Calculated properties

[r2SCAN] Th3P2Te (space group P63/mmc): calculated band gap = 0.00 eV